{"formula": "Ti₅Ag₃", "sg": "P4̄m2, tetragonal", "xc": "PET-OMat-S (machine-learned potential)", "elastic constant C44 [GPa]": 39.86, "Poisson's ratio (Hill average)": 0.294, "longitudinal speed of sound in a polycrystal [km/s]": 5.185, "transverse speed of sound in a polycrystal [km/s]": 2.799, "elastic Debye temperature [K]": 361.2}
{"formula": "Zr₂MnZn₃", "sg": "R3̄m, rhombohedral", "xc": "MACE-MPA-0 (machine-learned potential)", "elastic constant C44 [GPa]": 53.61, "Poisson's ratio (Hill average)": 0.286, "longitudinal speed of sound in a polycrystal [km/s]": 4.610, "transverse speed of sound in a polycrystal [km/s]": 2.523, "elastic Debye temperature [K]": 328.8}